DFT results

DFT-PBE predicts that V substituting for Sn (site 2 of 3) in HfSn3O8 [Pmmm] (1 in 6) has a total spin magnetic moment of the cell of 1 μ_B and a highest spin moment of any atom of 1.114 μ_B.
PBE+D3 gives a N atom occupying an O lattice site (N_O) (next to 2 Al, 1 Ga and 1 In) in ordered In₀.₅Ga₀.₅AlO₃ [Cm] (1 of 18 replaced) a total spin magnetic moment of the cell of 1 μ_B and a highest spin moment of any atom of 0.718 μ_B.
DFT-PBE gives a neutral Y-site vacancy (V_Y) (site 2 of 2) in ordered YTa₀.₅Nb₀.₅O₄ [C2] (24-atom host supercell) (remark: doubtful: the cell isn't fully relaxed) a total spin magnetic moment of the cell of 1.67 μ_B and a highest spin moment of any atom of 0.190 μ_B.
DFT (r2SCAN) predicts that a N atom occupying an O lattice site (N_O) (site 3 of 3) in ordered Mg₀.₈Zn₀.₂O [R3̄m] (1 of 20 replaced) has a total spin magnetic moment of the cell of 1 μ_B and a highest spin moment of any atom of 0.496 μ_B.
DFT (LDA) gives the neutral F interstitial (Fᵢ) in alpha-quartz GeO₂ [P3₂21] (27-atom host supercell) a total spin magnetic moment of the cell of 1 μ_B and a highest spin moment of any atom of 0.525 μ_B.
DFT-PBE gives N substituting for O in rutile HfO2 [P42/mnm] (1 in 16) a total spin magnetic moment of the cell of 1 μ_B and a highest spin moment of any atom of 0.498 μ_B.
DFT-PBE predicts that a neutral Lu-site vacancy (V_Lu) in LuRbSe₂ [R3̄m] (28-atom host supercell) (remark: doubtful) has a total spin magnetic moment of the cell of 2.127 μ_B and a highest spin moment of any atom of 0.171 μ_B.
DFT-PBE predicts that the neutral Li interstitial (Liᵢ) in VInC₂ [P3m1] (36-atom host supercell) (remark: doubtful: the moment doesn't fit the electron count, so bands are partly filled on this k-mesh) has a total spin magnetic moment of the cell of 0.556 μ_B and a highest spin moment of any atom of 0.053 μ_B.
SCAN gives a Ga atom occupying a Si lattice site (Ga_Si) in Zn₃Si₂GeN₆ [P31m] (1 of 6 replaced) (remark: doubtful: the moment doesn't fit the electron count, so bands are partly filled on this k-mesh) a total spin magnetic moment of the cell of 0.702 μ_B and a highest spin moment of any atom of 0.125 μ_B.
DFT-PBEsol predicts that a neutral O vacancy (next to 2 Ti) in Ba3ZrTi2O9 [P-3m1] (30-atom cell) (remark: doubtful: the moment doesn't fit the electron count, so bands are partly filled on this k-mesh) has a total spin magnetic moment of the cell of 1.07 μ_B and a highest spin moment of any atom of 0.135 μ_B.
DFT-PBEsol gives a neutral N-site vacancy (V_N) (site 2 of 8) in ordered Ge₁.₅Si₁.₅N₄ [Pm] (28-atom host supercell) (remark: doubtful: the moment doesn't fit the electron count, so bands are partly filled on this k-mesh) a total spin magnetic moment of the cell of 0.875 μ_B and a highest spin moment of any atom of 0.146 μ_B.
hybrid DFT (HSE06) gives a Pb atom occupying a Ga lattice site (Pb_Ga) (site 1 of 2) in GaIn₂P₃ [P3m1] (1 of 6 replaced) (remark: doubtful) a total spin magnetic moment of the cell of 0.500 μ_B and a highest spin moment of any atom of 0.059 μ_B.
DFT-PBE predicts that a neutral Sc-site vacancy (V_Sc) in ordered Sc₀.₂₅In₀.₂₅Al₀.₅N [P3m1] (32-atom host supercell) (remark: doubtful: the moment doesn't fit the electron count, so bands are partly filled on this k-mesh) has a total spin magnetic moment of the cell of 1.915 μ_B and a highest spin moment of any atom of 0.377 μ_B.
DFT-PBE gives an Au atom occupying a Zn lattice site (Au_Zn) in ZnSiN₂ [Cm] ((112̄0) biaxial strain ε_∥ = +3% (ordered-cell indexing), 12.5% Au) (remark: doubtful: the moment doesn't fit the electron count, so bands are partly filled on this k-mesh) a total spin magnetic moment of the cell of 0.899 μ_B and a highest spin moment of any atom of 0.143 μ_B.
DFT-PBE gives a Sb atom occupying a Te lattice site (Sb_Te) (site 4 of 4) in ordered CdSe₀.₂Te₀.₈ [R3m] (25% Sb doping) (remark: doubtful) a total spin magnetic moment of the cell of 0.168 μ_B and a highest spin moment of any atom of 0.053 μ_B.
DFT-PBE gives a Ga atom occupying a Ge lattice site (Ga_Ge) (site 2 of 2) in ordered Si₀.₅Ge₂.₅N₄ [I4̄] (10% Ga doping) a total spin magnetic moment of the cell of 0.999 μ_B and a highest spin moment of any atom of 0.070 μ_B.